First-principles data

r2SCAN+SOC run on Ag5Cu (P4/mmm) finished: electronic density of states near the Fermi level (within about 0.4 eV) = 0.263 states/eV per atom
r2SCAN+SOC run on Zr5AgIn4 (P4/mmm) finished: electronic density of states near the Fermi level (within about 0.4 eV) = 0.627 states/eV per atom